DFT results

Within HSEsol, Cs3Sb7 (R3) is found to have an enthalpy of formation of -0.26 eV per atom.
Mg2MnPCl3 (No. 156) was studied in r2SCAN+rVV10, where its net magnetization equals 0.00 μB/atom.